- melt-quenched amorphous Si21.7B19.3O32.5N26.6: r2SCAN with HSE06's shift (remark: a learned potential made the glass) calculated Tauc gap 5.11 eV, refractive index at 633 nm 1.666
- melt-quenched amorphous AsTe9: r2SCAN with HSE06's shift (remark: a learned potential made the glass; this method failed a lab check: Tauc gap, between like materials) calculated Tauc gap 0.561 eV
- amorphous Hf73Lu16Al11 oxynitride with 50% N: r2SCAN with HSE06's shift (remark: a learned potential made the glass) calculated Tauc gap 3.44 eV, refractive index at 633 nm 2.401
- melt-quenched amorphous GaSb3TeSe5: r2SCAN with HSE06's shift (remark: a learned potential made the glass) refractive index at 1550 nm 3.255